bare monoclinic HfO2(-111), N atom (bonded to 3 C, and to Hf of the surface) of intact adsorbed NMe3, coverage 0.76 per nm² by HSE06 ΔSCF on r2SCAN+rVV10 geometries (remark: not checked against measurements) -> core-level N 1s binding-energy shift (relative to N bonded to 3 C in gaseous NMe3) 0.81 eV